Simulation summary

Ba3Pd4P4 (space group Pmmm) by r2SCAN → imaginary dielectric function ε<sub>2</sub> (interband only) at 0.5 eV 39, imaginary dielectric function ε<sub>2</sub> (interband only) at 0.75 eV 16, imaginary dielectric function ε<sub>2</sub> (interband only) at 1 eV 12, imaginary dielectric function ε<sub>2</sub> (interband only) at 1.25 eV 12, imaginary dielectric function ε<sub>2</sub> (interband only) at 1.5 eV 11, imaginary dielectric function ε<sub>2</sub> (interband only) at 2 eV 7.1